Simulation summary

An O atom (bonded to 2 In, 1 Ga and 1 Zn at 1.81 to 2.30 Å) in amorphous InGaZnO4 (defect-free, quenched sample 8) was studied in r2SCAN with semicore states (remark: such values missed their lab check; a learned potential made the glass; the sign means little, as η is near 1), where its quadrupole coupling C_Q of ¹⁷O equals -3.16 MHz.